* Sb₂S₂Se (space group C2/m, No. 12), neutral vacancy on the Se sublattice (V_Se), 30-atom supercell, elemental reference states: rev-vdW-DF2 (remark: doubtful: it includes the strain energy of another functional's geometry) energy of formation 1.55 eV
* LiSr₃Be₃B₃O₉F₄ (space group R3m, No. 160), Cl at the F position (Cl_F) (3-fold site), 1 of 8 replaced: r2SCAN unit-cell edge length a 10.46 Å, unit cell dimension c 8.474 Å, average of the 3 shortest interatomic distances from the doping site 2.113 Å, relative change in mean atomic volume 1.955 %
* RhPtAg (space group P4/nmm, No. 129), Cu at the Ag position (Cu_Ag), x_Cu = 25%: rev-vdW-DF2 DOS within ~0.4 eV of EF 0.974 states/eV per atom
* Co₂PdNi (space group P3m1, No. 156), Cu at the Pd position (Cu_Pd) (next to 3 Co and 9 Pd), x_Cu = 25%: r2SCAN (remark: doubtful: the average over energy may be far from the value at the Fermi level itself, and can even change the other way) DOS within ~0.4 eV of EF 0.864 states/eV per atom
* NbIrCo₄ (space group F4̄3m, No. 216), neutral C interstitial (Cᵢ), 24 atoms per supercell: r2SCAN DOS within ~0.4 eV of EF 0.886 states/eV per atom, spin polarization near EF -51.32 %, cell spin magnetic moment 28.27 Bohr magnetons, max. atomic spin moment ms 1.967 Bohr magnetons
* Mg₃Pt₁₂Ag (space group P4/mmm, No. 123), neutral vacancy on the Pt sublattice (V_Pt) (site 2 of 5), 32 atoms per supercell: r²SCAN+SOC DOS within ~0.4 eV of EF 0.749 states/eV per atom
* NaPdPS₄ (space group Fmmm, No. 69), neutral P-on-S antisite defect (P_S), 28-atom supercell, elemental reference states: MS2 (remark: doubtful: it includes the strain energy of another functional's geometry) energy of formation 1.65 eV
* TaWMo₃S₁₀ (space group Cm, No. 8): HSE12s calculated bandgap energy 0.00 eV
* Ga₆Se₅S (space group P3m1, No. 156), neutral native Se interstitial (Seᵢ), 36-atom supercell, elemental reference states: PET-OMat-S (machine-learned potential) (remark: doubtful: it includes the strain energy of another functional's geometry) energy of formation 2.04 eV
* Rb₂Sb₂SSe₃ (space group P1, No. 1), Cl at the Se position (Cl_Se) (site 2 of 3), 1 of 12 replaced: HSE06 calculated maximum gap around the Fermi energy 1.450 eV, calculated E_gap (HOMO-LUMO) 1.450 eV, cell spin magnetic moment 1 Bohr magnetons, max. atomic spin moment ms 0.312 Bohr magnetons
* MgZnO₂ (100) (space group Pmma, No. 51), 10.6 Å slab: PBEsol valence band maximum below the vacuum level 5.20 eV
* In₂Ga₃P₂Sb₃ (space group Cm, No. 8), neutral vacancy on the P sublattice (V_P) (next to 3 Ga and 1 In), 30-atom supercell, elemental reference states: HSE06 (remark: doubtful: it includes the strain energy of another functional's geometry) energy of formation 2.95 eV
* BaSr3Sn2O8 (space group Cm): rigid-ion Morse (force field) (remark: doubtful) transverse sound velocity vt of the polycrystalline aggregate 3.028 km s⁻¹, Debye temperature from elastic constants 404.1 K
* MnGeSe₄ (space group P2/m, No. 10), sheet, N = 2 layers: r2SCAN magnetization M 0.46 Bohr magnetons per atom
* SrZnOTe (100) (space group Cmc2₁, No. 36), 6.4 Å slab: HSE06 γ_surf 0.41 J/m^2
* Mo₅Ag (space group C2/m, No. 12), neutral vacancy on the Mo sublattice (V_Mo) (site 2 of 3), Ag-rich case, periodic cell with 36 atoms: HSE06 (remark: doubtful: it includes the strain energy of another functional's geometry) energy of formation 3.51 eV
* Al₂SnWO₈ (space group Cm, No. 8), Sb at the Sn position (Sb_Sn), 1 of 4 replaced: HSE06 ΔE_sub 0.97 eV
* TiMo₅Al₂ (space group P4̄m2, No. 115), Cd at the Al position (Cd_Al), 1 of 8 replaced: PBEsol ΔE_sub 2.19 eV
* CaAuGa (100) (space group Imm2, No. 44), 6.7 Å slab: r2SCAN γ_surf 1.06 J/m^2
* Ag3PTe2S2 (space group Pc): r2SCAN density 5.314 g/cc, avg. NN distance rNN 2.343 Å, unit-cell edge length a 6.777 Å, unit-cell parameter b 7.225 Å, unit cell dimension c 10.80 Å, β (conventional cell) 127.2 degrees
* HfTi₂V₂N₅ (space group I4/mmm, No. 139): optPBE-vdW DOS within ~0.2 eV of EF 0.574 states/eV per atom
* PdNiSn₂ (space group P3̄m1, No. 164): SevenNet-0 (machine-learned potential) volume 19.3 A^3/atom
* NiSiSe (010) (space group Pca2₁, No. 29), 11.4 Å slab: HSE06 calculated direct gap Eg,dir 0.893 eV
* Pt₄NiPd₃Ge₄ (space group I4̄2m, No. 121): r2SCAN ΔEf -0.38 eV/atom